monoclinic WAlO4 [C2/m], Sc_W defect, 1/6 substitution
functional: hybrid DFT (HSE06)
remark: doubtful: it includes the strain energy of another functional's geometry
energy of substitution: -2.84 eV

monoclinic AgAlTe2 [P21/c]
functional: DFT (PBEsol)
harmonic mean of the directional hole effective masses: 0.618 mₑ

MnP-type NiGe (010), 5.1 Å thick film
functional: DFT (r2SCAN)
work function Φ: 4.55 eV

monoclinic La2Ni (110) [C2/m], 14.0 Å thick film
functional: HISS
remark: doubtful: the cells may differ in a second way, such as a distortion that only some of them made, so their differences needn't come from the stated change
work function Φ: 2.81 eV

Mg3MoO6 [R3], neutral Mg-on-Mo antisite, 70-atom cell, from the pure elements
functional: DFT (PBEsol)
formation energy E_f: 8.28 eV

AgInZrTe3 [P-1], P substituting for Te (3-fold site), 1 in 18
functional: hybrid DFT (HSE06)
calculated energy gap between occupied and unoccupied states: 0.000 eV

rhombohedral Ca4IrO6 [R-3c], P_O defect, with 4.17% phosphorus
functional: SOGGA
M_tot per cell: 1.002 μB
largest on-site spin moment: 0.429 μB

rhombohedral BiRu2AlO6 [R3], In_Al defect, 1/4 substitution
functional: AM05
density of states within about 0.4 eV of the Fermi energy: 0.595 states/eV per atom
DOS spin polarization near EF: -31.82 %
M_tot per cell: 7.374 μB
largest on-site spin moment: 0.746 μB

K2CuNbSe4 [Fddd], (100) surface, 5.7 Å film
functional: hybrid DFT (HSE06)
remark: doubtful: it includes the strain energy of another functional's geometry
surface energy: 0.81 J m-2

orthorhombic Zr3Ti2Pt [Cmmm]
functional: EAM (force field)
remark: doubtful: it relaxed to a cell whose proportions differ from the given one's by over 8%
cell volume per atom: 20.0 A^3/atom

zinc-blende CdS [F-43m], Pd substituting for Cd, 1 in 16
functional: TASK
M_tot per cell: 2 μB
largest on-site spin moment: 0.984 μB

orthorhombic TiRhPdCu [Pmmm], Ti_Cu^{0} defect, relative to the pure elements, supercell of 32 atoms
functional: DFT (PBEsol)
formation energy E_f: 0.35 eV

Sc2BiSbSe6 [Cm]
functional: rev-vdW-DF2
remark: doubtful: it includes the strain energy of another functional's geometry
formation energy referenced to the R3m phases of ScBiSe3 and ScSbSe3: -0.389 meV atom⁻¹

orthorhombic ordered In0.5Al0.5As [Amm2], Pb_In defect (8-fold site), 1/12 substitution
functional: DFT (PBEsol)
energy of substitution: 0.25 eV

orthorhombic Y4AlS3 [Cmmm], O_S defect (site 2 of 2), 1/12 substitution
functional: DFT (r2SCAN)
density of states within about 0.4 eV of the Fermi energy: 0.354 states/eV per atom

Sr4SnSiO8 [F222]
functional: DFT (r2SCAN)
Debye temperature derived from elastic moduli: 334.5 K

rhombohedral MgNi2AsO6 [R3], Te_As defect, 1/4 substitution
functional: r2SCAN+rVV10
density of states within about 0.4 eV of the Fermi energy: 0.203 states/eV per atom
DOS spin polarization near EF: 98.57 %
M_tot per cell: 13 μB
largest on-site spin moment: 1.600 μB

ZrCuSiAs-type LaZnAsO [P4/nmm], Cu substituting for Zn, 1 in 8
functional: hybrid DFT (HSE06)
calculated energy gap between occupied and unoccupied states: 0.000 eV

hexagonal SrZn5 [P6/mmm], Pd_Zn defect (6-fold site), 1/30 substitution
functional: PET-OMat-S (machine-learned potential)
energy of substitution: -1.14 eV

monoclinic La2Pt8Cu2Al3Ga [Pm]
functional: DFT (PBEsol)
density of states within about 0.4 eV of the Fermi energy: 0.419 states/eV per atom
formation energy referenced to the R-3m phases of LaPt4CuAl2 and LaPt4CuGa2: -0.644 meV atom⁻¹

hexagonal Hf2Mn3Ga [P63/mmc], Pb_Ga defect, 1/6 substitution
functional: r2SCAN+SOC
density of states within about 0.4 eV of the Fermi energy: 0.862 states/eV per atom

monoclinic PdZrMoSe6 [Cm]
functional: rVV10
E_form: -0.61 eV/atom

trigonal GeBi2Sb2Te7 [P-3m1], Te_i^{0} defect, 36 atoms/cell
functional: DFT-LDA
calculated widest band gap in the vicinity of the Fermi level: 0.391 eV
calculated energy gap between occupied and unoccupied states: 0.391 eV

monoclinic Ca12SnSi3O4 [Pm]
functional: MACE-MPA-0 (machine-learned potential)
remark: doubtful
Debye temperature derived from elastic moduli: 459.9 K

Sr2PdPt3Sb4 [P-4m2]
functional: DFT (PBEsol)
density of states within about 0.4 eV of the Fermi energy: 0.474 states/eV per atom

rhombohedral ordered In0.5Al0.5Te (11-20) [R3m], 6.1 Å thick film
functional: hybrid DFT (HSE06)
remark: doubtful: this k-mesh is coarse for a metal
conduction band minimum below the vacuum level: 3.87 eV

Hf5ZrVSb2 [Amm2]
functional: DFT (r2SCAN)
aggregate compressional wave velocity VP: 4.096 km s⁻¹
isotropic aggregate VS: 2.172 km s⁻¹
Debye temperature derived from elastic moduli: 261.0 K

rhombohedral CrTa2NbC4 [R3m], Zr_Nb defect, 1/4 substitution
functional: r2SCAN+rVV10
remark: doubtful: it includes the strain energy of another functional's geometry
energy of substitution: -0.75 eV

trigonal Sn2Ge2SSe7 [P3m1]
functional: rev-vdW-DF2
density of states within about 0.4 eV of the Fermi energy: 0.289 states/eV per atom

monoclinic La5Pt2 (001) [C2/c], 3.6 Å thick film
functional: DFT (r2SCAN)
surface energy: 0.94 J m-2

monoclinic Hf3ZrPd4Ge4 [Pm]
functional: hybrid DFT (HSE06)
remark: doubtful: it includes the strain energy of another functional's geometry
formation energy referenced to the Pnma phases of ZrPdGe and HfPdGe: -1.166 meV atom⁻¹

tetragonal NbW5Mo4 (110) [P4/mmm], 8.9 Å thick film
functional: HISS
work function Φ: 4.90 eV